We ran DFT-LDA on monoclinic silyl rubidium (RbSiH₃) (space group P2₁/m, no. 11) and found that its harmonic average of the effective mass of holes over crystal directions is 0.979 m_0.
We ran rVV10 on Ti2CoNi3Al10 (space group Amm2) and found that its D(E) averaged from about 0.4 eV below to about 0.4 eV above EF is 0.374 states/eV per atom.